Task: estimate the LAK on r²SCAN geometries result for an O atom (bonded to 3 In and 1 Ga at 2.07 to 2.20 Å) in amorphous InGaZnO_x (In/Ga/Zn molar ratio 4/1/1) (undefected host, quenched structure no. 2) (remark: such values missed their lab check; a learned potential made the glass).
Answer: quadrupole coupling C_Q of ¹⁷O 2.10 MHz

Task: estimate the ωB97M-V/SMD//B3LYP-D4 result for the cleavage of the Ga–O bond by aqueous Cl⁻ in the Ga(OH)2(H2O)-OGa(OH)2(H2O) cluster model of Ga2O3 (plus 3 explicit H2O, etchant conc. 1 M, route beginning with attachment of the incoming group to the metal) (remark: this method missed its lab check; includes the metal's uptake of water; the metal may hold too few waters; forms with a further bridge, which can be much lower, were left out).
Answer: Gibbs energy of the reactant complex relative to the separated reactants (25 °C) -6.0 kJ/mol, Gibbs energy of the first transition state relative to the separated reactants (Ga-Cl forms and H transfer, 25 °C) 3.0 kJ/mol, Gibbs energy of the intermediate relative to the separated reactants (with the bond whole and a new group other than water on the metal, 25 °C) -12.1 kJ/mol, Gibbs energy of the second transition state relative to the separated reactants (Ga-O breaks, 25 °C) 13.3 kJ/mol and Gibbs energy of the product complex relative to the separated reactants (25 °C) 4.4 kJ/mol

Q: What does RPBE give for Au migration by the vacancy mechanism in Ta (Im-3m) (path: the lowest for long-range travel, on Ta's site, paired with a vacancy of Ta) (remark: the same calculation in PBEsol missed its lab check)?
A: The migration volume (positive if pressure raises the barrier) is 2.1 Å³, the slope of the migration barrier with tensile biaxial strain in the (110) plane (minimum over orientations) is -48 meV/%, the slope of the migration barrier with tensile biaxial strain in the (110) plane (maximum over orientations) is 0 meV/% and the slope of the migration barrier with tensile strain under uniaxial stress along [100] is -6 meV/%.

Q: What does ωB97M-V//ωB97X-D3(BJ) give for the gas-phase dissociative ionization e⁻ + InH2Cl → InHCl⁺ + H + 2 e⁻ (remark: not checked against measurements)?
A: The thermochemical threshold energy at 0 K is 10.31 eV.

Task: estimate the transition-state theory on optB88-vdW//r²SCAN+rVV10 result for tricarbonyl(1,3-cyclohexadiene)ruthenium adsorbed on amorphous Al2O3 with 7.2 OH per 100 Å² of surface (1.11 nm² surface unit cell) (remark: not checked against measurements; one patch of a glass that a learned potential made; the slab has a lower form).
Answer: Arrhenius activation energy of molecular desorption (250 °C) 0.97 eV, log10 of the rate constant of molecular desorption in s⁻¹ (150 °C) 6.7, log10 of the rate constant of molecular desorption in s⁻¹ (250 °C) 9.0, log10 of the rate constant of molecular desorption in s⁻¹ (350 °C) 10.5 and log10 of the rate constant of molecular desorption in s⁻¹ (450 °C) 11.5

Task: estimate the binary-encounter-Bethe (BEB) theory on Hartree-Fock orbitals with an ωB97M-V threshold result for gaseous SiHMe(OEt) (name: ethoxohydrido(methyl)silicon) (remark: not checked against measurements).
Answer: total electron-impact ionization cross section at 50 eV 12.4 Å², total electron-impact ionization cross section at 70 eV 13.2 Å², total electron-impact ionization cross section at 100 eV 12.8 Å², total electron-impact ionization cross section at 200 eV 10.2 Å², total electron-impact ionization cross section at 500 eV 5.96 Å² and total electron-impact ionization cross section at 1000 eV 3.61 Å²

Task: estimate the r²SCAN on HSE06 geometries result for a H(i)-F(i) pair in InGaZnO4 (P2/m, monoclinic) (S = 1/2 center in charge state +1, symmetry close to C1, host with ordered rows of Ga and Zn) (remark: a lower, rearranged state exists).
Answer: net spin on all the F atoms 0.01 electrons, net spin on all the Ga atoms -0.02 electrons, net spin on all the H atoms 0.00 electrons, net spin on all the In atoms 0.00 electrons, net spin on all the O atoms 0.97 electrons and net spin on all the Zn atoms 0.03 electrons

Q: What does DFT-HSE06 give for the In(Si) defect in zinc-blende GeSi (remark: a further charge may be stable; not checked against measurements)?
A: The highest stable charge is 0.00 e and the lowest stable charge is -1 e.

Task: estimate the r²SCAN + Boltzmann transport result for Pd/Si-terminated Fe2P-type Pd2Si(0001) under a thin melt-quenched SiO2 layer (layer of 39 atoms per nm², mean of 2 samples, cut with its top layer 1.75 Å above the next (Pd/Si) layer, termination variant 1, 145 Å² surface cell) (remark: this method missed its lab check on pure metals; a learned potential made the layer).
Answer: diffuseness 1 - p of electron scattering (share of drift momentum lost, 0 if specular) 0.660 and added resistivity times thickness per surface of a thick film 32.91 μΩ cm nm

Q: What does r²SCAN+rVV10 give for polar orthorhombic (Pca21) ZrO2 with Y on 6.25% of the cation sites and Nb on 6.25% of the cation sites ((001) film at -2% biaxial strain, one quasi-random Zr28Y2Nb2O64 cell)?
A: The volume per cation site is 33.14 Å³, the mean polar displacement of the anions from their fluorite sites is 0.303 Å and the mean in-plane stress (positive if tensile) is -9.5 GPa.

Task: estimate the r²SCAN ΔSCF on r²SCAN+rVV10 geometries result for a surface Ti atom (bonded to 5 O, and to Cl of the adsorbate; 1.4 Å below the adsorbate-free surface's top heavy atom; one of 3 alike) beside the adsorbed product of the step HfCl4 → HfCl3* + Cl* on bare rutile-phase TiO2 (110) substrate (adsorbate coverage of 0.87 per nm²) (remark: its lab check passed, but had no case like this; the product may have lower forms; less sure for a transition metal in a compound).
Answer: initial-state part of the Ti 2p3/2 shift (relative to the substrate's own line) 0.17 eV

Task: estimate the optB88-vdW//r²SCAN+rVV10 result for the reaction MoO2Cl2 → MoOCl2* + O* at a full inhibitor layer of aniline (bound by aniline → C6H6N* + H*; 4.5 per nm²) on bare C54-TiSi2(001) (1.57 nm² cell) (remark: not checked against measurements; the slab has a lower form; the top may be a constrained point on the way into the layer).
Answer: transition-state energy (relative to the separated reactants) 0.86 eV and shift of the transition-state energy by the inhibitor (inhibited less uninhibited surface, each at its best site) 5.81 eV

Task: estimate the B2GP-PLYP-D3(BJ)//ωB97X-D3(BJ) result for gaseous InMe2(NEtMe) (name: (ethylmethylamido)dimethylindium) (remark: not checked against measurements).
Answer: vertical ionization energy 7.41 eV, adiabatic ionization energy 6.87 eV, adiabatic electron affinity 0.28 eV and anion vertical detachment energy 1.04 eV

Task: estimate the RPBE//r²SCAN+rVV10 result for the reaction Si2H5* → SiH(SiH3)* + H* (decomposition of an adsorbed fragment; the group's H moves to a surface Si atom that is two bonds from its site, and its Si atom bonds to a surface Si atom that is two bonds from its site) at the two atoms of one dimer (Si-Si2H5 and Si-H) on otherwise adsorbate-free Si(001)-(2×1) (surface cell area 2.36 nm²) (remark: not checked against measurements; a bare dimer is flat rather than buckled in some state).
Answer: reaction energy (to the product, at the best site found) -0.67 eV

Q: What does LAK on r²SCAN geometries give for InAs (space group F-43m) doped with 5.6×10²⁰ cm⁻³ Si occupying 3.12% of the In sublattice (periodically arranged neutral impurities, cell dimensions from r2SCAN+rVV10 for the undoped crystal, no spin-orbit interaction) (remark: not checked against measurements; the sampled k-points may miss some valleys)?
A: The Fermi level above the conduction band edge (undoped host with as many electrons in jellium) is 1.182 eV.

Task: estimate the transition-state theory with Eckart tunneling on CCSD(T)//ωB97X-D3(BJ) result for gas-phase silyl group transfer between Si(CH3)4 and SiH4 producing CH3Si(CH3)2SiH3 and CH4 (remark: not checked against measurements).
Answer: log10 of the rate constant in cm³ molecule⁻¹ s⁻¹ (100 °C, high-pressure limit) -59.2, log10 of the rate constant in cm³ molecule⁻¹ s⁻¹ (200 °C, high-pressure limit) -49.3, log10 of the rate constant in cm³ molecule⁻¹ s⁻¹ (300 °C, high-pressure limit) -42.8 and log10 of the rate constant in cm³ molecule⁻¹ s⁻¹ (400 °C, high-pressure limit) -38.2

Q: What does DFT-r2SCAN give for a V(O)-B(Si) pair in alpha-quartz SiO2 (P3_221, trigonal) (charge +1, atom: B with 3 O at 1.35 to 1.37 Å, part of the defect)?
A: The Bader charge of B (ground state) is 2.39 e.

Q: What does PBEsol + Landauer transport give for the O-doped Σ5 (001) twist grain boundary of bcc Mo (solute in interstitial positions, 1.01 per nm² of boundary area) (remark: the same calculation in r2SCAN missed its lab check on pure metals' clean boundaries; may not be converged)?
A: The specific resistance added to the clean boundary's is 0.040 fΩ m², the specific resistance is 1.11 fΩ m², the mean electron reflection probability is 58.5 % and the Landauer conductance per area is 0.5276 ×10¹⁵ S/m².

Q: What does optB88-vdW//r²SCAN+rVV10 give for the reaction N-H* + Mo(NtBu)2(NMe2)2 → N-Mo(NtBu)(NHtBu)(NMe2)2* (Mo(NtBu)2(NMe2)2 = bis(tert-butylimido)bis(dimethylamido)molybdenum) on AlN(0001) with 0.75 ML NH2 + 0.25 ML NH3 on the surface Al atoms (1.00 nm² surface unit cell) (remark: not checked against measurements; the polar slab has an unscreened field)?
A: The reaction energy (from the separated reactants to the adsorbed products, with the surface annealed) is 0.32 eV.

Q: What does DFT-r2SCAN give for a H(i)-Al(Ga) pair in beta-Ga2O3 (charge +1, at a 6-fold site of Ga, Cs symmetry, local vibrational mode: the highest of 2, mainly a stretch of O-H)?
A: The isotope shift of the harmonic wavenumber (D in place of the defect's H) is -984.8 cm-1, the harmonic H/D wavenumber ratio (D in place of the defect's H) is 1.375 and the isotope shift of the harmonic wavenumber (¹⁸O in place of ¹⁶O at an O 0.97 Å from the defect's H) is -11.2 cm-1.

Q: What does DFT-PBEsol give for rutile-structured TiO2 with 2 lanthanum substituted for titanium and 1 missing oxygen atom per 8 formula units (pseudomorphic (110) film on SnO2, lowest-energy arrangement identified, space group P1, parent rutile axes, a ≤ b, single-domain constant-strain response at 0 K) (remark: the same calculation in r2SCAN+rVV10 missed its lab check; the rutile cell is probably only metastable; the rutile cell is partly reconstructed; functionals disagree on how polar it is; for one orientation of the dopants; undoped rutile TiO2 comes out much too soft)?
A: The mean static permittivity is 19.9, the static permittivity normal to the film is 15.2, the static permittivity along a is 18.8, the static permittivity along b is 18.8 and the static permittivity along c is 22.1.

Task: estimate the ωB97X-D3(BJ) result for gaseous MoOClI⁺ (doublet, cation of: chloroiodooxomolybdenum).
Answer: Hirshfeld spin population on the Cl atom 0.06 and Hirshfeld spin population on the I atom 0.04

Q: What does harmonic transition-state theory on optB88-vdW//rev-vdW-DF2 give for the elementary step Ni(CH2CHCH2)* → Ni(CH2CHCH)* + H* over Al/Ni-terminated NiAl(110) with 12.8 Al adatoms per nm² (0.94 nm² surface supercell) (remark: the same calculation in rev-vdW-DF2 missed its lab check on clean surfaces' barriers; the barrier may be too high, as the path starts above the reactants' lowest state; the surface itself rearranges; the barrier may be too low, as DFT didn't follow the whole path)?
A: The log10 of the forward rate constant in s⁻¹ (200 °C) is -7.5, the log10 of the forward rate constant in s⁻¹ (300 °C) is -4.1, the log10 of the forward rate constant in s⁻¹ (400 °C) is -1.7 and the log10 of the backward rate constant in s⁻¹ (300 °C, per site at unit coverages) is 2.4.

Task: estimate the ωB97M-V//ωB97X-D3(BJ) result for the gas-phase dissociation AlH3(CO)⁺ (in loosely held pieces) → AlH3⁺ + CO (remark: not checked against measurements).
Answer: dissociation energy at 0 K 1.79 eV

Task: estimate the HSE06+rVV10 on r²SCAN+rVV10 geometries result for one Al atom on free-standing pristine monolayer h-BN (remark: the same calculation in r2SCAN+rVV10 missed its lab check).
Answer: binding energy (at its deepest site, against the free atom, positive if bound) 0.32 eV and energy relative to the free atom (at the transition state for passing through) 5.78 eV

Q: What does DFT-HSE06 give for the Ti(Hf) defect in baddeleyite-type HfO2 (charge -2, spin 1, about C1 symmetry, nucleus: Ti with 7 O at 2.14 to 2.34 Å, part of the defect and with the most spin) (remark: transition-metal guests' couplings missed their lab check; much of the isotropic part may be the PAW potential's error; the orbital term is left out, and may be large)?
A: The principal ⁴⁷Ti hyperfine value (smallest in size) is 34.7 MHz, the principal ⁴⁷Ti hyperfine value (middle in size) is 41.1 MHz, the principal ⁴⁷Ti hyperfine value (largest in size) is 46.0 MHz and the core-polarization part of the isotropic ⁴⁷Ti hyperfine coupling is 49.8 MHz.

Q: What does r²SCAN+rVV10 give for Si-doped wurtzite Al0.67Sc0.33N with Si on 18.8% of cation sites and charge-compensating vacancies on 6.25% of cation sites (stress-free, Al20Sc16Si9N48 SQS supercell, one configuration)?
A: The effective coordination number of Al is 3.9, the mean bond length of Al is 1.897 Å, the effective coordination number of Sc is 4.0, the mean bond length of Sc is 2.081 Å, the effective coordination number of Si is 3.9 and the mean bond length of Si is 1.767 Å.

Q: What does CCSD(T)//PBE0-D3(BJ) give for the gas-phase reaction TaF5 + SiH4 → TaHF4 + SiH3F (remark: not checked against measurements)?
A: The reaction enthalpy at 298 K is 51.6 kJ/mol.

Q: What does PBE0-D3(BJ)//ωB97X-D3(BJ) give for the gas-phase dissociative electron attachment e⁻ + Mo(NtBu)2(NH2)2 → Mo(NtBu)(NH2)2 + NtBu⁻ (remark: not checked against measurements; a ground state's spin is unsure)?
A: The thermochemical threshold energy at 0 K is 4.72 eV.

Task: estimate the a collision-limit estimate on PBE0-D3(BJ) result for the gas-phase reaction Co(CO)2(NO)(PEt3) → Co(CO)2(NO) + PEt3 (remark: not checked against measurements; the functionals disagree widely).
Answer: log10 of an upper bound on the high-pressure rate constant in s⁻¹ (200 °C) -0.5, log10 of an upper bound on the high-pressure rate constant in s⁻¹ (300 °C) 3.2 and log10 of an upper bound on the high-pressure rate constant in s⁻¹ (400 °C) 5.7

Task: estimate the LAK on r²SCAN geometries result for an O atom (bonded to 3 In and 1 Zn; 3.06 Å from the defect) at interstitial H (charge -1; as a hydroxyl; nearest metals In at 2.5 Å, In at 2.7 Å, Zn at 2.8 Å, Zn at 2.8 Å and In at 2.9 Å) in amorphous InGaZnO_x (In/Ga/Zn molar ratio 2/1/1) (remark: such values missed their lab check; a learned potential made the glass; the structure isn't a minimum in HSE06; metals trap two of the electrons, and in HSE06 such forms are almost never as stable as charge +1; includes a lasting rearrangement of the glass; the sign means little, as η is near 1).
Answer: quadrupole coupling C_Q of ¹⁷O 2.79 MHz

Q: What does r²SCAN on HSE06 geometries give for the F(O) defect in quartz-type GeO2 (charge 0, spin 1/2, about C1 symmetry, nucleus: O with 2 Ge at 1.73 to 1.76 Å, 3.42 Å from the atom with the most spin) (remark: this charge is never the stable one)?
A: The quadrupole coupling eQVzz/h of ¹⁷O is -7.45 MHz and the net spin on the atom (in its Voronoi cell) is 0.013 electrons.